Computed values

PBEsol on HSE06 geometries gives Cr on the Ga site (Cr_Ga) in monoclinic IGZO [#10] (row-ordered Ga/Zn, charge state +1, S = 1, approximately Cs symmetry) a total chromium spin population of 1.82 electrons, a total gallium spin population of 0.01 electrons, a total indium spin population of 0.01 electrons, a total oxygen spin population of 0.15 electrons and a total zinc spin population of 0.01 electrons.

HSE gives Cr on the Hf site (Cr_Hf) in monoclinic hafnium oxide [#14] (charge state 0, total spin 1, approximate point group C1) a total chromium spin population of 2.07 electrons, a total hafnium spin population of 0.02 electrons and a total oxygen spin population of -0.09 electrons.

DD-PBE0 on HSE06 geometries gives Cr on the Si site (Cr_Si) in alpha-quartz silica [#154] (charge state -2, total spin 2, approximate point group C2) a total chromium spin population of 3.71 electrons, a total oxygen spin population of 0.27 electrons and a total silicon spin population of 0.02 electrons.